DFT results

Formula & Symmetry & Method & Remark & Magnetic moment [μ_B/atom] \\
\hline
ScSnSe$_3$ & R$\bar{3}$, #148 & r2SCAN+rVV10 & - & 0.00 \\
ordered Sn$_{0.5}$Si$_{0.5}$S$_2$ & C2/m, #12 & r2SCAN+rVV10 & - & 0.00 \\
Li3Ir3In2 & P-4m2 & r2SCAN+rVV10 & - & 0.00 \\
Tm2SnS5 & Imm2 & HSE06 & 4f moments left out & 0.00 \\